DFT results

1. Pd<sub>2</sub>Au (space group I4/mmm, no. 139): DFT-HSE06 DOS near E<sub>F</sub> (about ±0.2 eV) 0.682 states/eV per atom, mean Fermi speed 4.934 10⁵ m/s
2. Zr<sub>2</sub>Se<sub>3</sub>Te (space group P3m1, no. 156), using the Pt<sub>2</sub>Se<sub>3</sub>Te cell parameters: rVV10 DOS near E<sub>F</sub> (about ±0.2 eV) 0.235 states/eV per atom
3. YLuAgO2 (space group I4mm): DFT-r2SCAN cell volume per atom 17.5 Å3/atom
4. Cd<sub>3</sub>SeS<sub>2</sub> (space group Cmc2<sub>1</sub>, no. 36): DFT-HSE06 (remark: doubtful: it includes the strain energy of another functional's geometry) mixing enthalpy with respect to P63mc CdS and P63mc CdSe 2.313 meV atom⁻¹
5. SnGe<sub>3</sub>O<sub>6</sub> (space group R3, no. 146): rVV10 B<sub>0</sub> 46 GPa
6. Ni<sub>9</sub>CdIn<sub>2</sub> (space group P-3m1, no. 164): DFT-PBEsol B<sub>0</sub> 177 GPa
7. YbRu<sub>2</sub>Si<sub>2</sub> (space group I4/mmm, no. 139): r2SCAN-L DOS near E<sub>F</sub> (about ±0.4 eV) 0.349 states/eV per atom
8. Rh<sub>3</sub>PtGa<sub>2</sub> (space group P2/m, no. 10): HISS (remark: without LO-TO splitting) highest phonon wavenumber at q = 0 (without LO–TO splitting) 254 cm⁻¹
9. CaNi<sub>3</sub>ZnAl (space group P2/m, no. 10), -0.5% uniaxial deformation along [100]: HISS cell volume per atom 14.8 Å3/atom
10. CaO<sub>2</sub> (space group Cmcm, no. 63), using the SrO<sub>2</sub> cell parameters: DFT-HSE06 calculated VBM–CBM gap 4.18 eV
11. Ta<sub>3</sub>WCo<sub>2</sub> (space group Fmm2, no. 42): DFT-HSE06 DOS near E<sub>F</sub> (about ±0.2 eV) 0.600 states/eV per atom
12. NiLi<sub>7</sub> (space group Fm-3m, no. 225): DFT-PBEsol DOS near E<sub>F</sub> (about ±0.2 eV) 0.436 states/eV per atom, isotropic shear modulus μ (Hill approximation) 8.94 GPa, E<sub>Hill</sub> 23.65 GPa, C<sub>11</sub> 27.39 GPa, C<sub>12</sub> 19.72 GPa, C<sub>44</sub> 15.57 GPa